DFT results

ordered ZnTe$_{0.875}$S$_{0.125}$ (space group No. 216) by r2SCAN+rVV10 => magnetic moment per atom 0.00 μ_B/atom
AgHg$_{2}$InTe$_{4}$(001) surface (space group No. 121) by the study of adsorption in HSE06+D4 (starting from r2SCAN+rVV10's structures) => HSE06-D4 E$_{ad}$ of O 2.03 eV, HSE06-D4 E$_{ad}$ of S 0.63 eV, difference in adsorption energies ΔE$_{ads}$(O) − ΔE$_{ads}$(S) from D4-corrected HSE06 1.397 eV
ordered Mg$_{0.2}$Zn$_{0.8}$S (space group No. 82) by HSE06 => calculated energy gap 3.59 eV
La$_{2}$YNi (space group No. 62) by r²SCAN => cell volume per atom 29.4 Å3/atom
ordered Ge$_{0.75}$Si$_{0.25}$ (space group No. 115) by HSE06 => E$_{f}$ 0.01 eV per atom
Sr$_{3}$GaAlP$_{4}$(101) surface (space group No. 5) by r2SCAN+rVV10 => surface energy 0.66 J/m²
10H-carborundum(01$\bar{1}$1) surface (space group No. 156) by r2SCAN+rVV10 (remark: may be polar) => surface energy 3.61 J/m²; vs expt.: SiC (phase not stated): mean surface energy 2.8 J/m² (ceramic)
Ca$_{6}$Sn$_{2}$O (space group No. 225) by HSE06 => calculated smallest direct gap 0.79 eV
Y$_{4}$ThN$_{4}$ (space group No. 166) by r²SCAN => density 6.83 g cm⁻³, energy above the convex hull of competing phases 85 meV per atom, E$_{coh}$ 6.28 eV per atom, DOS(E$_{F}$) 0.31 per eV per atom
Al$_{27}$As$_{26}$N (space group No. 1) by the study of doping limits (r2SCAN, against HSE06's band edges) => n-type Fermi-level pinning position below the conduction band edge -0.35 eV, VBM-referenced Fermi energy at the hole-doping limit -0.29 eV
Sn$_{3}$As$_{2}$Te$_{6}$ (space group No. 166) by r2SCAN+rVV10 => density 6.41 g cm⁻³, E$_{coh}$ 2.97 eV per atom
ScZr$_{5}$N$_{6}$ (space group No. 12) by PBEsol => density 6.94 g cm⁻³, energy above the convex hull of competing phases 0 meV per atom, DOS(E$_{F}$) 0.28 per eV per atom
Zr$_{5}$CuPb$_{3}$(11$\bar{2}$0) surface (space group No. 193) by r²SCAN => surface energy 1.48 J/m²
AgZn$_{2}$Al (space group No. 166) by r2SCAN+rVV10 => density 7.21 g cm⁻³, energy above the convex hull of competing phases 42 meV per atom, E$_{coh}$ 2.57 eV per atom, DOS(E$_{F}$) 0.26 per eV per atom
kesterite AZTS(100) surface by r2SCAN+rVV10 => surface energy 0.69 J/m²
CaIr$_{4}$Zn$_{8}$ (space group No. 139) by r²SCAN => bulk modulus B 134 GPa